Simulation summary

wurtzite ZnO (space group P6<sub>3</sub>mc, hexagonal), substitutional Pt on the Zn site (Pt<sub>Zn</sub>), charge +1, spin 1/2, about Cs symmetry, nucleus: Zn with 4 O at 1.96 to 1.97 Å, 3.51 Å from the atom with the most spin, mean of 2 alike
functional: DFT-HSE06
⁶⁷Zn electric quadrupole coupling e²qQ/h: 3.52 MHz
EFG asymmetry parameter η: 0.89
local spin population from Voronoi analysis: 0.004 electrons
d-projected spin magnetization within the atom's PAW sphere: 0.004 electrons

ZnGaInO<sub>4</sub> (space group P2/m, monoclinic), substitutional Co on the Ga site (Co<sub>Ga</sub>), Ga and Zn ordered in rows, charge +1, spin 3/2, about Cs symmetry, nucleus: Zn with 4 O at 1.97 to 2.01 Å, 3.36 Å from the atom with the most spin, mean of 2 alike
functional: DFT-HSE06
remark: the ground state is unsure; the sign means little, as η is near 1
⁶⁷Zn electric quadrupole coupling e²qQ/h: 8.74 MHz
EFG asymmetry parameter η: 0.94